Calculated properties

Task: estimate the ωB97M-V//r²SCAN+rVV10 result for the reaction O-[C5H10F3Si]* + MoO2Cl2 → O-MoOCl2(O[C5H10F3Si])* at a full inhibitor layer of (dimethylamino)dimethyl(3,3,3-trifluoropropyl)silane (bound by SiMe2(C2H4CF3)(NMe2) + H* → SiC5H10F3* + C2H7N; 2.1 per nm²) on amorphous SiO2 with 4.1 OH per nm² (1.45 nm² cell) (remark: not checked against measurements; an unconfirmed saddle; one patch of a glass that a learned potential made; the slab has a lower form).
Answer: transition-state energy relative to the separated reactants 1.33 eV and activation barrier from the adsorbed state 1.87 eV

Q: What does optB88-vdW//r²SCAN+rVV10 give for the reaction O-H* + HfCl4 → O-HfCl3* + HCl at a full inhibitor layer of aniline (bound by aniline + NH2* → C6H6N* + NH3; 3.8 per nm²) on amine-functionalized monoclinic HfO₂(001) bearing 3.8 bridging NH₂ and 3.8 bridging OH groups per square nanometer (1.06 nm² cell) (remark: not checked against measurements; from a constrained structure, not a true saddle; the slab has a lower form; the true top may be higher)?
A: The transition-state energy relative to the separated reactants is 1.44 eV, the activation barrier from the adsorbed state is 2.15 eV and the transition-state energy difference between the inhibited and uninhibited surfaces (inhibited − uninhibited, each at its best site) is 2.48 eV.

Q: What does optB88-vdW//r²SCAN+rVV10 give for the reaction O-H* + Ru(EtCp)2 → O-Ru(EtCp)* + EtCpH (Ru(EtCp)2 = bis(ethylcyclopentadienyl)ruthenium) at a full inhibitor layer of 3-hexyne (bound by hexyne + H* → C6H11*; 3.1 per nm²) on TiN(111) ending in a complete oxygen layer at the would-be nitrogen sites, with every third O atom bonded to H (1.62 nm² cell) (remark: not checked against measurements; from a constrained structure, not a true saddle)?
A: The transition-state energy relative to the separated reactants is 4.37 eV, the activation barrier from the adsorbed state is 5.19 eV and the transition-state energy difference between the inhibited and uninhibited surfaces (inhibited − uninhibited, each at its best site) is 3.81 eV.

Q: What does optB88-vdW//r²SCAN+rVV10 give for the reaction Hf(NMe2)4 → C8H23HfN4* + H* (by C-H scission; Hf(NMe2)4 = tetrakis(dimethylamido)hafnium) at a full inhibitor layer of pentanenitrile (bound by BuCN → C5H8N* + ½ H2; 2.5 per nm²), less one molecule per cell, on bare (0001) face of ruthenium (1.57 nm² cell) (remark: not checked against measurements; a higher saddle may lie on the way; an unconfirmed saddle)?
A: The transition-state energy relative to the separated reactants is -1.39 eV, the activation barrier from the adsorbed state is 0.51 eV and the transition-state energy difference between the inhibited and uninhibited surfaces (inhibited − uninhibited, each at its best site) is 1.34 eV.